First-principles data

aluminum-doped 4H-SiC with a doping concentration of 10^20.25 cm⁻³, annealed at 1250 °C after growth at 2200 °C, an anion share of 1 and a hydrogen pressure of 10^−3 bar was studied in our DFT code (r2SCAN) (remark: hydrogen from H2 or its compound with the anion, whichever gives it the lower chemical potential), where its log10 of the holes per cm³ equals 19.90, its acceptor level equals 0.160 eV and its supersaturation equals -0.422 eV.
Within VASP (PBEsol), WS₂ (dopant: Nb, doping density: 10^17.4/cm³, growth: 650 °C at anion share 0.3) is found to have a log10 of the holes per cm³ of 17.10, an acceptor level of 0.110 eV and a supersaturation of -0.977 eV.
as-grown Ge:Ga (Ga concentration 10^19.78 cm⁻³, growth at 700 °C) was studied in our DFT code (r2SCAN), where its log10 of the holes per cm³ equals 19.78.
Within our DFT code (r2SCAN), MoS₂ (dopant: Nb, doping density: 10^20.3/cm³, growth: 700 °C at anion share 0.85) is found to have a log10 of the holes per cm³ of 20.30, an acceptor level of 0.0980 eV and a supersaturation of -0.178 eV.